First-principles data

Task: estimate the HSE06 on r2SCAN geometries result for a Ga atom (neighbours O at 1.83, 1.93, 2.10 and 2.13 Å; H at 1.63 Å; nearest metal Zn at 2.79 Å; 1.63 Å from the defect) at an O vacancy holding two H (charge 0; as two H on metals; the missing O was bonded to 2 In, 1 Ga and 1 Zn; nearest metals Ga at 1.7 Å, Zn at 2.1 Å, In at 2.5 Å, In at 2.8 Å and Ga at 2.9 Å) in reduced-density amorphous InGaZnO4 (ρ = 5.53 g cm⁻³) (remark: such values missed their lab check; a learned potential made the glass).
Answer: C_Q (e²qQ/h) of ⁷¹Ga 25.2 MHz and asymmetry parameter η of the electric field gradient tensor 0.33